Calculations on a neutral aluminum antisite on the magnesium site in MgRh₂Al in P4/mmm, No. 123 (vs. pure elements, 32 atoms/cell) with DFT-PBEsol yield a ΔEf of -1.46 eV. With PET-OMat-S (machine-learned potential), we obtain for a neutral palladium vacancy (site 2 of 3) in Pd₅Au₂Ag in Pbam, No. 55 (vs. pure elements, 32 atoms/cell) a ΔEf of 1.07 eV. Calculations on a neutral scandium vacancy (4-fold site) in MgYSc₄Se₈ in R3m, No. 160 (vs. pure elements, 28 atoms/cell) with DFT-r2SCAN yield a ΔEf of 2.95 eV. Calculations on a neutral magnesium vacancy in MgPd₂As in Pnma, No. 62 (vs. pure elements, 32 atoms/cell) with DFT-r2SCAN yield a ΔEf of 2.07 eV. Calculations on a neutral barium antisite on the strontium site in ordered Ba₀.₅Sr₀.₂₅Ca₀.₂₅ in P4mm, No. 99 (vs. pure elements, 32 atoms/cell) with r²SCAN+SOC (remark: doubtful: it includes the strain energy of another functional's geometry) yield a ΔEf of 0.04 eV. With BEEF-vdW, we obtain for a neutral silicon antisite on the germanium site (site 5 of 7) in ordered Ge₁.₇₅Si₀.₂₅C in P3m1, No. 156 (vs. pure elements, 36 atoms/cell) (remark: doubtful: it includes the strain energy of another functional's geometry) a ΔEf of -0.59 eV. With DFT-r2SCAN, we obtain for a neutral silicon interstitial in SrLaSi₃ in Cmcm, No. 63 (vs. pure elements, 30 atoms/cell) a ΔEf of 2.58 eV. Calculations on neutral krypton at an interstitial site in Zr₂CuAs₄ in P-4m2, No. 115 (vs. pure elements, 28 atoms/cell) with DFT-r2SCAN yield a ΔEf of 6.64 eV. Calculations on a neutral ruthenium vacancy (next to 8 Al, 1 Ni and 5 Ru) in Ru₂NiCuAl₂ in P4mm, No. 99 (vs. pure elements, 24 atoms/cell) with BEEF-vdW (remark: doubtful: it includes the strain energy of another functional's geometry) yield a ΔEf of 1.22 eV. Calculations on a neutral magnesium antisite on the yttrium site in Mg₅Y in R32, No. 155 (Mg-rich limit, 24-atom supercell) with DFT-r2SCAN yield a ΔEf of 0.01 eV. With r²SCAN+SOC, we obtain for a neutral Cu-on-Au antisite (next to 8 Au and 2 Cu) in SrAu11Cu in P-1 (26-atom cell, from the pure elements) (remark: doubtful: it includes the strain energy of another functional's geometry) a ΔEf of 0.02 eV. With DFT-r2SCAN, we obtain for a neutral N-on-C antisite in Ti4Si2CN in P-3m1 (32-atom cell, from the pure elements) a ΔEf of -1.89 eV. With DFT-PBEsol, we obtain for a neutral Ag vacancy in Zr2AgIn in I4/mmm (32-atom cell, from the pure elements) a ΔEf of 1.90 eV. Calculations on a neutral Zn-on-Ag antisite (site 2 of 4) in Ag9Zn2Al in P4/mmm (24-atom cell, from the pure elements) with vdW-DF3-opt2 (remark: doubtful: it includes the strain energy of another functional's geometry) yield a ΔEf of 0.11 eV. Calculations on a neutral tungsten vacancy (8-fold site) in TaW₂Mo₄ in I4mm, No. 107 (vs. pure elements, 35 atoms/cell) with PET-OMAD-S (machine-learned potential) yield a ΔEf of 3.63 eV. Calculations on a neutral selenium vacancy in ordered Hg₀.₇₅Zn₀.₂₅Se in I-42m, No. 121 (vs. pure elements, 32 atoms/cell) with DFT-PBEsol yield a ΔEf of 1.75 eV. With DFT-r2SCAN, we obtain for a neutral strontium antisite on the barium site in Ba₂SrUO₆ in R-3, No. 148 (vs. pure elements, 30 atoms/cell) (remark: doubtful: it includes the strain energy of another functional's geometry) a ΔEf of 0.18 eV. Calculations on a neutral zirconium antisite on the strontium site in SrZrN₂ in R-3m, No. 166 (vs. pure elements, 52 atoms/cell) with PET-OMat-S (machine-learned potential) yield a ΔEf of -1.63 eV. With OFR2, we obtain for a neutral gallium vacancy (site 2 of 3) in Ga₃BN₂As₂ in Cm, No. 8 (vs. pure elements, 32 atoms/cell) (remark: doubtful: it includes the strain energy of another functional's geometry) a ΔEf of 2.53 eV. Calculations on a neutral bismuth vacancy in Y₄BiTe₃ in Cmmm, No. 65 (vs. pure elements, 32 atoms/cell) with DFT-PBEsol yield a ΔEf of 2.82 eV. With PET-OMAD-S (machine-learned potential), we obtain for a neutral zirconium vacancy (14-fold site) in Zr₃InC in C2/m, No. 12 (vs. pure elements, 30 atoms/cell) a ΔEf of 2.46 eV. Calculations on a neutral lead vacancy (site 2 of 8) in ordered PbS₀.₆₂₅Se₀.₃₇₅ in Pmm2, No. 25 (vs. pure elements, 32 atoms/cell) with r²SCAN+rVV10 yield a ΔEf of 2.59 eV. Calculations on a neutral tellurium vacancy in CdHg₂SeTe₂ in I-4m2, No. 119 (vs. pure elements, 30 atoms/cell) with DFT-r2SCAN yield a ΔEf of 1.72 eV. Calculations on a neutral nickel vacancy (site 2 of 2) in MgNi₂IrO₆ in R3, No. 146 (vs. pure elements, 40 atoms/cell) with DFT-HSE06 (remark: doubtful: it includes the strain energy of another functional's geometry) yield a ΔEf of 5.97 eV. Calculations on a neutral vacancy (site 1 of 2) in Ge in P4₂/mnm, No. 136 (vs. pure elements, 48 atoms/cell) with DFT-PBEsol (remark: doubtful) yield a ΔEf of 3.12 eV. Calculations on neutral hydrogen at an interstitial site in Pd₄Ag₂Cu₃ in C2/m, No. 12 (vs. pure elements, 36 atoms/cell) with r²SCAN+SOC (remark: doubtful: it includes the strain energy of another functional's geometry) yield a ΔEf of -0.13 eV. Calculations on a neutral Zn vacancy (next to 10 Zn) in ZrPdZn11 in P-1 (26-atom cell, from the pure elements) with DFT-PBEsol yield a ΔEf of 0.78 eV. With DFT-r2SCAN, we obtain for a neutral gold vacancy in SrAuZn₃ in I4mm, No. 107 (vs. pure elements, 25 atoms/cell) a ΔEf of 1.61 eV. With DFT-r2SCAN, we obtain for a neutral tin antisite on the zirconium site in ZrRu₂Sn in P4/mmm, No. 123 (vs. pure elements, 32 atoms/cell) a ΔEf of 1.82 eV. Calculations on a neutral S-on-Se antisite in SrCaSSe in R3m (28-atom cell, from the pure elements) with DFT-r2SCAN yield a ΔEf of -0.24 eV. Calculations on a neutral tin vacancy (site 1 of 5) in Ca₃LaSn₁₂ in P4/mmm, No. 123 (vs. pure elements, 32 atoms/cell) with DFT (LDA) (remark: doubtful: it includes the strain energy of another functional's geometry) yield a ΔEf of 0.98 eV. Calculations on a neutral Cr vacancy (next to 4 Cr and 8 Ni) in Cr3Ni5 in Cmmm (32-atom cell, Ni-rich) with r²SCAN+rVV10 (remark: doubtful) yield a ΔEf of 2.75 eV.